We ran r²SCAN on a C dangling bond (backed by three Si, a C adatom over a second-layer C) with added Cl near the interface of SiO2 on the polar faces of 4H-SiC (0.4 Å into the amorphous SiO2 from interface 1, the Si face, (0001), of 4H-SiC against SiO2) (remark: one site in one model; shallow levels aren't counted; a lower structure may be missing; the passivant also bonds to other atoms; the defect moves or rebonds away from this site) and found that its stable charge with the Fermi level at the VBM of 4H-SiC is 2 e and its stable charge with the Fermi level at the CBM of 4H-SiC is 0.00 e.